formula & symmetry & functional & shear modulus (Hill average) [GPa] & Young's modulus (Hill average) [GPa] & Poisson's ratio (Hill average) & longitudinal speed of sound in a polycrystal [km/s] & transverse speed of sound in a polycrystal [km/s] \\
\hline
monoclinic TiSiN2O & Cc, #9 & DFT-PBEsol & 44.30 & 116.9 & 0.319 & 7.681 & 3.960 \\